DFT results

GGA-PBEsol predicts that orthorhombic CaNiPd in Imma, No. 74 (remark: without LO-TO splitting) has a top optical phonon of 257 cm⁻¹.
HSE06+D3(BJ) gives triclinic PtSe2Br6 in P-1, No. 2 a calculated smallest direct gap of 2.523 eV.
HISS predicts that hexagonal Zr3Ru2NiGa3 in P-62m, No. 189 has a volume of 16.2 Å³ per atom.
GGA-PBEsol predicts that tetragonal In4BiSb2Se in I-42m, No. 121 has a bulk modulus of 38 GPa.
HSE predicts that monoclinic Sn3TeSeI2 in Cm, No. 8 has a mean distance from Se to its 5 nearest neighbours of 2.981 Å and a mean distance from Te to its 5 nearest neighbours of 3.117 Å.
r2SCAN+rVV10 gives trigonal HgP2 in P-3m1, No. 164 a lattice constant a of 3.263 Å, a lattice constant c of 7.434 Å, a density of 6.360 g/cm³ and a mean distance to the nearest neighbour of 2.587 Å.
GGA-PBEsol gives KRb3I4Br2Cl2 in P1 a mean distance from K to its 5 nearest neighbours of 3.305 Å.
PET-OMAD-S (machine-learned potential) gives tetragonal SrScSn in P4/nmm, No. 129 an elastic constant C44 of 20.68 GPa, a Poisson's ratio (Hill average) of 0.271, a longitudinal speed of sound in a polycrystal of 3.891 km/s, a transverse speed of sound in a polycrystal of 2.182 km/s and an elastic Debye temperature of 232.7 K.